DFT results

Compound	Symmetry	System	Functional	Remark	Result
Sr2AuIn3	Cm	Tl substituting for In (site 3 of 3), 1 in 12	mBEEF	doubtful: it includes the strain energy of another functional's geometry	ΔE_sub 0.2 eV
Ba₂Pt₄Ga₃Sb	No. 21	point defect Vac_Ga⁰ (4-fold site), 30 atoms per supercell, pure elements as reference	PET-OMAD-S (machine-learned potential)	-	formation energy 1.1 eV
Ni₅Ge(010) slab	No. 65	10.4 Å thick layer	HISS	doubtful: it includes the strain energy of another functional's geometry	surface energy per unit area 1.4 J m-2
CaCu₃Si₂Ge₂O₁₂	No. 12	-	LDA	doubtful: it includes the strain energy of another functional's geometry	ΔH_f -2.1 eV atom⁻¹
Ag₂MnAlS₄	No. 82	point defect Vac_Ag⁰ (site 2 of 2), 32-atom supercell	HSE06	-	spin polarization near E_F 98.13 %; total magnetic moment per cell 15 Bohr magnetons; maximum atom-resolved spin moment 4.168 Bohr magnetons
ordered Sc₀.₅Ga₀.₅N(010) slab	No. 8	8.4 Å thick layer	HISS	-	theoretical direct gap E_g,dir 3.216 eV
NpPd2Ge2	I4/mmm	-	LDA	-	DOS within ~0.2 eV of E_F 2.254 states/eV per atom; spin polarization near E_F 67.13 %; maximum atom-resolved spin moment 3.521 Bohr magnetons
Zr4Ru7Si6	Im-3m	neutral Ru vacancy (12-fold site), 34-atom cell, from the pure elements	N12	doubtful: it includes the strain energy of another functional's geometry	formation energy 2.4 eV